Simulation summary

Calculations on gaseous SiMeF (name: fluoro(methyl)silicon) with ωB97M-V//ωB97X-D3(BJ) yield a ΔE_relax (cation, neutral geometry → cation geometry) of -0.29 eV and a negative-ion energy change on relaxing from the neutral's geometry of -0.10 eV.
With r²SCAN, we obtain for SrTiO3 [Pm-3m] (cubic perovskite structure, in tension along [110], other stresses relaxed) (remark: in r2SCAN the structure is unstable, or nearly so, even before it's strained; run without spin, though a magnetic state lies lower at the highest stress) a stored elastic energy at 30% elongation of 680.1 meV per atom, a stored elastic energy at 32.5% elongation of 774.3 meV per atom, a stored elastic energy at 35% elongation of 871.1 meV per atom, a stored elastic energy at 37.5% elongation of 969.8 meV per atom, a stored elastic energy at 40% elongation of 1069.6 meV per atom and a stored elastic energy at 42.5% elongation of 1169.5 meV per atom.
Calculations on gaseous WBr2⁻ (sextet, anion of: tungsten dibromide) with ωB97X-D3(BJ) (remark: a ground state's spin is unsure) yield an E_ZPE of 0.030 eV.
Calculations on an isolated pair of neutral Ti and Ga atoms (lowest electronic state found, relative to the separate atoms) with scalar-relativistic LDA (remark: not checked against measurements) yield a pair potential V(r) at r = 0.25 Å of 7455.3 eV, a pair potential V(r) at r = 0.3 Å of 4819.2 eV, a pair potential V(r) at r = 0.35 Å of 3294.2 eV, a pair potential V(r) at r = 0.4 Å of 2352.7 eV, a pair potential V(r) at r = 0.45 Å of 1665.0 eV and a pair potential V(r) at r = 0.5 Å of 1175.4 eV.
Calculations on the reaction B-O + H2 → B-H + H-O of one molecule with one B-O bond in BPSG with an atomic ratio B:P:Si = 3:2:14 (modeled as Si28B6P4O75) (at the top of the reaction barrier for one typical bond of 1.35 Å, first shell of 3 O around the attacked B and 1 B + 1 Si around the departing O, whose bond angle is 142°) with r2SCAN+rVV10 (remark: the glass is a bond-switching model) yield a QTAIM charge of the attacked B center of 2.37 e, a Bader charge of the leaving oxygen of -1.51 e, an AIM charge on the attacking hydrogen atom from the reactant molecule of -0.52 e and a net Bader charge on the transferring H of 0.48 e.
Calculations on N_O–H_i in monoclinic HfO2 [#14] (charge +1, spin 1/2, on the O site with 3 Hf at a mean 2.08 Å, about C1 symmetry, nucleus: O with 3 Hf at 2.05 to 2.14 Å, 2.7 Å from the atom with the most spin) with HSE (remark: this charge is never the stable one) yield a local p-channel spin population (PAW-sphere projection) of 0.028 electrons.
With HSE, we obtain for C_F in α-AlF3 [#167] (remark: the host's gap may be too narrow) an ε(-/0) − E_v of 6.77 eV, an E_c − ε(-/0) of 3.76 eV, an ε(2-/-) − E_v of 9.23 eV, an E_c − ε(2-/-) of 1.31 eV, an ε(3-/2-) − E_v of 10.11 eV and an E_c − ε(3-/2-) of 0.43 eV.
Calculations on an O atom (in C4H10AlO; bonded to C and Al, and to W of the surface) of reacted AlMe2(OiPr) (split into C4H10AlO (on W) and CH3 (on W)) on clean W(110) surface (at a coverage of 0.88/nm²) with r2SCAN ΔSCF on r2SCAN+rVV10 geometries (remark: not checked against measurements; other products may be lower) yield a core-level O 1s binding-energy shift (relative to O bonded to C and Al in gaseous AlMe2(OiPr), after adding the adsorbate-free surface's work function) of -0.29 eV, an initial-state part of the O 1s shift (relative to O bonded to C and Al in gaseous AlMe2(OiPr), after adding the adsorbate-free surface's work function) of 2.50 eV and a final-state (screening) part of the O 1s shift (relative to O bonded to C and Al in gaseous AlMe2(OiPr), after adding the adsorbate-free surface's work function) of -2.79 eV.
With ωB97M-V//ωB97X-D3(BJ), we obtain for gaseous SiCpMe (name: (cyclopentadienyl)(methyl)silicon) a silicon 3p content of the orbital vacated by vertical electron removal of 43 %, a silicon 3s content of the orbital vacated by vertical electron removal of 32 %, a carbon 2p content of the orbital vacated by vertical electron removal of 17 % and a root-mean-square radius of the orbital emptied on vertical ionisation of 1.8 angstrom.
With PBE0-D3(BJ)//ωB97X-D3(BJ), we obtain for the removal of CO from gaseous Ru(CO)4(PH3) to leave Ru(CO)3(PH3) (remark: not checked against measurements) a bond dissociation energy (BDE) at 0 K of 1.49 eV.
With DD-PBE0 on HSE06 geometries, we obtain for Zr_Si–V_Si in α-quartz SiO2 (charge -1, spin 1/2, about C1 symmetry, nucleus: O with 1 O at 1.32 Å and 1 Si at 1.71 Å, 1.32 Å from the atom with the most spin) an a_iso(¹⁷O) of -39.3 MHz, an anisotropic part b of the ¹⁷O hyperfine interaction (A∥ = a_iso + 2b) of -54.0 MHz, a ¹⁷O quadrupole coupling constant of -14.3 MHz and a Voronoi spin population of the atom of 0.275 electrons.
Calculations on H2S on an a-InGaZnO4 surface with an OH density of 6.9 nm⁻² (intact molecule, surface coverage 0.86 nm^-2) with r2SCAN+rVV10 (remark: one small patch, and a learned potential made the glass; the surface is metastable, as it has a lower form; at best metastable, as a reacted form is lower in r2SCAN+rVV10) yield a net Bader charge of the adsorbate of 0.01 e and a ΔE_vac on adsorption of 0.13 eV.
With r2SCAN+rVV10, we obtain for a Cl atom (in ClH2Si; bonded to Si) of the adsorbed product of the step SiH2Cl2 → SiH2Cl* + Cl* on clean Mo(110) surface (at a coverage of 0.89/nm²) (remark: the product may have lower forms) a Cl–Si bond length of 2.06 angstrom and a vertical distance above the highest heavy atom of the adsorbate-free surface of 4.0 angstrom.
Calculations on the gas-phase dissociative ionization e⁻ + CF3C≡CH → CF3CC + H⁺ + 2 e⁻ (parent molecule: 3,3,3-trifluoropropyne) with B2GP-PLYP-D3(BJ)//ωB97X-D3(BJ) (remark: this method's mean absolute error is over its lab check's limit) yield a thermochemical threshold at 0 K of 19.40 eV.
Calculations on the PCl3/Si(100) adsorption system, bare p(2×2) substrate with buckled dimers (coverage 0.85 per nm², reacted: split into P (on Si) and 3 × Cl (on Si), 3 P-Cl bonds opened) with ωB97M-V//r2SCAN+rVV10 (remark: the same calculation in r2SCAN+rVV10 missed its lab check; other products may be lower) yield a reactive chemisorption energy, gas-phase reference (negative = exothermic) of -5.53 eV.
Calculations on Mg_Si–V_N in beta-Si3N4 [#176] (N site with Si coordination number 3 and average bond distance 1.74 Å, supercell moment 1 μB for charge -2, 0 μB for charge -3) with r²SCAN (remark: the pair isn't bound at some charges; such energies were too low in their lab check) yield a vertical photoionization energy for electron emission from charge state -3 of 1.46 eV and a vertical photoluminescence energy for hole capture at charge -3 of 3.53 eV.
Calculations on the reaction FeCl(CO)4(g) + e⁻ → FeCl(CO)3⁺(g) + CO(g) + 2e⁻ with ωB97M-V//ωB97X-D3(BJ) (remark: not checked against measurements; far from the other functionals) yield a thermochemical threshold at 0 K of 8.26 eV.
With r2SCAN with semicore states, we obtain for an In atom (bonded to 6 O at 2.08 to 2.56 Å) in amorphous In-Ga-Zn oxide (In:Ga:Zn = 2:1:1) (defect-free, quenched sample 4) (remark: such values missed their lab check, which had only other elements; a learned potential made the glass) a ¹¹⁵In quadrupole coupling C_Q (eQV_zz/h) of -213 MHz.
With HSE06-D3(BJ)//r2SCAN+rVV10, we obtain for the reaction Si (second layer) + Ge (top layer) → Si (top layer) + Ge (second layer) (direct exchange between the top two layers; the two bonded atoms swap places directly, with no adatom or vacancy to help) on clean germanium-terminated silicon (001) surface, 2×1 (surface cell area 2.36 nm²) (remark: not checked against measurements) an energy of reaction of 0.33 eV and a reaction energy to the product at the most stable site found of 0.18 eV.
Calculations on an adlayer of SiCl on Si-terminated MnP-type RhSi(011) (axes b < a < c) (1.58 nm² cell) with rev-vdW-DF2 (remark: at best metastable in rev-vdW-DF2; lies above a mixture of thinner and denser layers in rev-vdW-DF2) yield a work function at a coverage of 8.2 per nm² of 5.54 eV, a q_Bader per adsorbate (average, 8.2 nm⁻²) of 0.13 e, a work function at a coverage of 8.8 per nm² of 5.42 eV and a q_Bader per adsorbate (average, 8.8 nm⁻²) of 0.14 e.
With r²SCAN, we obtain for Ge-substituted InAs (F-43m, 3.7% Ge occupancy on the In site, 6.6×10²⁰ cm⁻³) (ordered array of charge-neutral dopants, undoped lattice constants from r2SCAN+rVV10) (remark: not checked against measurements; rough, as the carriers share unlike valleys) an average relative lattice constant change expected on relaxing the supercell of -0.066 %, a solute lattice expansion coefficient (linear strain per solute number density) of -1.01 Å^3 and a calculated strain-only band gap change ΔE_g on doping of 0.011 eV.
Calculations on an ordered monolayer of the alkyne C14H26 (R-C≡CH → RCC* + ½ H2, R = dodecyl) on bare Cu(111) surface (5.21 molecules per square nanometre, with 2 in the computational cell) with optB88-vdW on rev-vdW-DF2 geometries (remark: not checked against measurements; noisy by about 0.05 eV) yield a bare-surface work function Φ_0 of 5.09 eV.
With r2SCAN ΔSCF, we obtain for Co_Al in α-Al2O3 [#167] (charge 0, atom: O with 3 Al at 1.85 to 1.96 Å and 1 Co at 1.92 Å, 1.9 Å from the defect) (remark: such values missed their lab check) a binding-energy shift of the O 1s photoemission peak from its position in the defect-free material of -0.29 eV, an initial-state component of the oxygen 1s XPS chemical shift, referenced to the defect-free host of 0.15 eV and a final-state term of the O 1s CLS (referenced to the defect-free bulk) of -0.44 eV.
Calculations on the gas-phase reaction P(OtBu)3 → P(OtBu)2 + OtBu with ωB97M(2)//PBE0-D3(BJ) (remark: not checked against measurements) yield a DH_298 (bond dissociation enthalpy) of 386.0 kJ/mol.
Calculations on m-phase ZrO2 with P21/c symmetry (in-plane cell vectors of the polar phase's (001) plane scaled by +3% biaxial strain, own orientation of lowest energy) with RPA@r2SCAN on r2SCAN+rVV10 geometries (remark: not checked against measurements) yield an energy above the polar Pca2_1 film of -114.3 meV per formula unit.
With r²SCAN, we obtain for Pt_C in TiC [#225] (chemical potentials bounded by the elemental phases or spontaneous vacancy formation, competing compounds not considered) (remark: not checked against measurements) a defect formation energy of dissolved Pt, Ti-rich chemical potentials, bulk Pt reference of 3.90 eV and a defect formation energy of dissolved Pt, C-rich chemical potentials, bulk Pt reference of 4.70 eV.
With scalar-relativistic ωB97M-V, we obtain for an isolated pair of neutral Fe and I atoms (lowest electronic state found, spin-unrestricted) (remark: unlike r2SCAN's) a N↑ − N↓ at 1.2 Å separation of 1.
Calculations on the second transition state in the aqueous oxidation of the Si-P bond of SiH2(OH)-PH2 (a cluster model of phosphorus-doped silicon) by HO2⁻ (3 further explicit waters, etchant at 1 mol/L, multistep oxidation; at this point: P-O forms, Si-P breaks, O-O breaks and H transfer) with ωB97M-V/SMD//B3LYP-D4 yield a Wiberg bond order (WBO) of the silicon–phosphorus bond to the leaving group of 0.57, a q_IAO(central Si) of 1.15 e and a leaving P atom charge (IAO) of -0.27 e.
Calculations on the gas-phase dissociation WOCl4(AsH3)⁻ → WOCl4⁻ + AsH3 with ωB97M-V//ωB97X-D3(BJ) (remark: not checked against measurements; far from the other functionals) yield a reaction energy for dissociation at 0 K of 0.17 eV.
Calculations on gaseous RuHF2 (name: difluorohydridoruthenium) with binary-encounter-Bethe (BEB) theory on Hartree-Fock orbitals with an ωB97M-V threshold (remark: not checked against measurements; Hartree-Fock's electronic state may differ from DFT's) yield a Maxwellian electron-impact ionization rate coefficient at T_e = 2 eV of 4.5e-17 m³/s, a Maxwellian electron-impact ionization rate coefficient at T_e = 3 eV of 5.2e-16 m³/s, a Maxwellian electron-impact ionization rate coefficient at T_e = 5 eV of 4.7e-15 m³/s and a Maxwellian electron-impact ionization rate coefficient at T_e = 10 eV of 3.2e-14 m³/s.
Calculations on interstitial H near the interface of Hf0.5Zr0.5O2/SiO2 on Si(001) (1.6 Å into the amorphous SiO2 from interface 1, the upper (001) face of Si against SiO2, bonded to 1 Si at charge +1, bonded to 1 Si at charge -1, Fermi level at the VBM of Si, against H2 molecules) with HSE (remark: one site in one model; probably a metastable form; not checked against measurements) yield a formation energy (q = 0) of 2.42 eV.
Calculations on Si_V in V2AlC [#194] with PBEsol on r2SCAN geometries (remark: not checked against measurements) yield an E_sol(Si), μ_Si = E_bulk(Si), μ_V = E_bulk(V) of 2.57 eV.